First-principles data

crystal  space group  system  functional  cell volume per atom [A^3/atom]
InAlTe3  R32  -  PET-OMAD-S (machine-learned potential)  29.2
AgSn2Te3  Immm, No. 71  +1% uniaxial strain along [010]  HSE03  29.2
TaNb5Ru2  I4/mmm, No. 139  -  DFT (LDA)  16.2
Ti2PdTe3Se3  R3, No. 146  -  optB88-vdW  25.8